trigonal KCaSbI6 in P312 by DFT (PBEsol) (remark: without LO-TO splitting) -> ω_max(Γ) 188 1/cm
orthorhombic scandium rhodium germanide (Sc6Rh5Ge) in Immm by DFT (PBEsol) (remark: without LO-TO splitting) -> ω_max(Γ) 302 1/cm
trigonal BaRhTeO6 in P312 by MACE-MPA-0 (machine-learned potential) (remark: without LO-TO splitting) -> ω_max(Γ) 602 1/cm
hexagonal Ta3NbC2N2 in P-6m2 by PET-OMat-S (machine-learned potential) (remark: without LO-TO splitting) -> ω_max(Γ) 657 1/cm
trigonal lanthanum vanadium nitride (LaVN2) in P3121 by PET-OMat-S (machine-learned potential) (remark: without LO-TO splitting) -> ω_max(Γ) 740 1/cm
Pd3Zn2O8 in C2/m by DFT (PBEsol) (remark: without LO-TO splitting) -> ω_max(Γ) 651 1/cm
cubic intermetallic YScAgZn in F-43m by DFT (PBEsol) (remark: without LO-TO splitting) -> ω_max(Γ) 179 1/cm
ZrCu2Sn in P63/mmc by MACE-MPA-0 (machine-learned potential) (remark: without LO-TO splitting) -> ω_max(Γ) 204 1/cm
WRh3 in I4/mmm by MACE-MPA-0 (machine-learned potential) (remark: without LO-TO splitting) -> ω_max(Γ) 210 1/cm
Nb2MnPd in P4/mmm by PET-OMat-S (machine-learned potential) (remark: without LO-TO splitting) -> ω_max(Γ) 216 1/cm
Fr2MgF4 in I4/mmm by PET-MAD-S 1.6 (machine-learned potential) (remark: without LO-TO splitting) -> ω_max(Γ) 484 1/cm
trigonal cadmium gallium hafnium oxide (CdGa2HfO6) in P-3m1 by MACE-MPA-0 (machine-learned potential) (remark: without LO-TO splitting) -> ω_max(Γ) 691 1/cm
trigonal AlGeO3 in P-31m by DFT (PBEsol) (remark: without LO-TO splitting) -> ω_max(Γ) 791 1/cm
cubic intermetallic MgZrCo2 in Fm-3m by DFT (PBEsol) (remark: without LO-TO splitting) -> ω_max(Γ) 324 1/cm
tetragonal intermetallic WMoPd4 in P4/mmm by DFT (PBEsol) (remark: without LO-TO splitting) -> ω_max(Γ) 237 1/cm
tetragonal Hf2Zr3C2N3 in I4/mmm by PET-OMat-S (machine-learned potential) (remark: without LO-TO splitting) -> ω_max(Γ) 558 1/cm
Ti2Fe3Pt4 in C2/m by DFT (r2SCAN) (remark: without LO-TO splitting) -> ω_max(Γ) 259 1/cm
rhombohedral intermetallic Ni2CuAl4 in R3m by DFT (PBEsol) (remark: without LO-TO splitting) -> ω_max(Γ) 372 1/cm
rhombohedral InAl3BAs5 in R3m by DFT (PBEsol) (remark: without LO-TO splitting) -> ω_max(Γ) 610 1/cm
rhombohedral intermetallic Ca4PdAu2Ag in R-3m by DFT (PBEsol) (remark: without LO-TO splitting) -> ω_max(Γ) 211 1/cm
rhombohedral intermetallic Ta3Mo4 in R-3m by DFT (PBEsol) (remark: without LO-TO splitting) -> ω_max(Γ) 242 1/cm
tetragonal intermetallic ZrTi2Fe3 in P4/mmm by SevenNet-l3i5 (machine-learned potential) (remark: without LO-TO splitting) -> ω_max(Γ) 281 1/cm
rhombohedral intermetallic BaRhPd2Ga4 in R-3m by MACE-MPA-0 (machine-learned potential) (remark: without LO-TO splitting) -> ω_max(Γ) 167 1/cm
orthorhombic intermetallic NbCo6Al5 in Cmmm by DFT (PBEsol) (remark: without LO-TO splitting) -> ω_max(Γ) 400 1/cm